Calculated properties

* amorphous In-Ga-Zn oxide (In:Ga:Zn = 2:1:3), O atom (bonded to 2 In and 2 Zn; 2.92 Å from the defect) at an O vacancy holding one H (charge +1; as H on metal; the missing O was bonded to 2 In and 2 Zn; nearest metals In at 1.9 Å, Zn at 1.9 Å, In at 2.4 Å, Zn at 2.4 Å and Zn at 3.7 Å): r2SCAN (remark: such values missed their lab check; a learned potential made the glass) quadrupole coupling C_Q of ¹⁷O -3.46 MHz, field-gradient asymmetry η 0.75